Crystal  Symmetry  Theory  Result
HfNbTiO6  Imm2  DFT (PBE)  unit-cell parameter a 3.539 Å; unit-cell edge length b 4.979 Å; unit-cell parameter c 10.55 Å; mass density 7.418 g/cm3; average nearest-neighbor distance 2.127 Å
AuRbC2N2  R-3  DFT (PBE)  unit-cell parameter a 8.019 Å; unit-cell parameter c 26.46 Å; mass density 3.393 g/cm3; average nearest-neighbor distance 1.622 Å; shortest Rb–X distance (X in the first shell) 3.052 Å; largest Rb–ligand distance in the first coordination shell 3.116 Å